Simulation summary

Q: What does r²SCAN+rVV10 with HSE06 band edges give for In (101) [I4/mmm] on Ge (100) [Fd-3m] (remark: this method failed a lab check: a barrier's change between two metals on one substrate)?
A: The electron Schottky barrier is 0.710 eV and the hole Schottky barrier is -0.0386 eV.
As measured, In on Ge has a Schottky barrier for electrons of 0.64 eV (300 K, n-type, highest reported value).

Q: What does r²SCAN+rVV10 with HSE06 band edges give for Fe3C (011) [Pnma] on MgAs4 (100) [P41212] (remark: this method failed a lab check: a barrier's change between two metals on one substrate)?
A: The electron Schottky barrier is 0.954 eV and the hole Schottky barrier is 0.448 eV.

Q: What does r²SCAN+rVV10 with HSE06 band edges give for YSe (100) [Fm-3m] on Bi2S3 (100) [Pnma] (remark: this method failed a lab check: a barrier's change between two metals on one substrate)?
A: The electron Schottky barrier is -0.381 eV and the hole Schottky barrier is 2.01 eV.

Task: estimate the r²SCAN+rVV10 with HSE06 band edges result for P42/mnm RuO2(100) on Cc Ga2Se3(010) (remark: this method failed a lab check: a barrier's change between two metals on one substrate).
Answer: electron Schottky barrier 1.50 eV and hole Schottky barrier 0.560 eV

Q: What does r²SCAN+rVV10 with HSE06 band edges give for YPt3 (111) [Pm-3m] on SrZnO2 (001) [Pnma] (remark: this method failed a lab check: a barrier's change between two metals on one substrate)?
A: The electron Schottky barrier is 0.829 eV and the hole Schottky barrier is 3.03 eV.

Task: estimate the r²SCAN with HSE06 band edges result for a HfB2/BeTe (110) Schottky junction (remark: this method failed a lab check: a barrier's change between two contacts on one III–V crystal; this method failed a lab check: a barrier's change between two nitrides or other such compounds on Si or Ge).
Answer: electron Schottky barrier 1.70 eV and hole Schottky barrier 0.712 eV

Q: What does r²SCAN+rVV10 with HSE06 band edges give for Ta (110)/monolayer GeSe (remark: the sheet didn't stay whole; this method failed a lab check: a barrier's change between two contacts, against spectra)?
A: The electron Schottky barrier is 1.13 eV and the hole Schottky barrier is 0.743 eV.

Q: What does r²SCAN+rVV10 with HSE06 band edges give for Cu3Sn (001) [Pmmn] on CuAlSe2 (101) [I-42d] (remark: this method failed a lab check: a barrier's change between two metals on one substrate)?
A: The electron Schottky barrier is 1.26 eV and the hole Schottky barrier is 1.05 eV.

Q: What does r²SCAN+rVV10 with HSE06 band edges give for YbPd (111) [Pm-3m] on BN (0001) [P63/mmc] (remark: this method failed a lab check: a barrier's change between two metals on one substrate)?
A: The electron Schottky barrier is 1.70 eV and the hole Schottky barrier is 3.81 eV.

Q: What does r²SCAN+rVV10 with HSE06 band edges give for Ca (111) [Fm-3m] on AgCuS (100) [Cmcm] (remark: this method failed a lab check: a barrier's change between two metals on one substrate)?
A: The electron Schottky barrier is 0.690 eV and the hole Schottky barrier is 0.439 eV.

Task: estimate the r²SCAN with HSE06 band edges result for an Ir2Si/Si (111) Schottky junction.
Answer: electron Schottky barrier 0.804 eV and hole Schottky barrier 0.315 eV

Task: estimate the r²SCAN+rVV10 with HSE06 band edges result for a Ni (111)/rhombohedral perovskite-type LaAlO3 (10−10) stack.
Answer: electron Schottky barrier 2.05 eV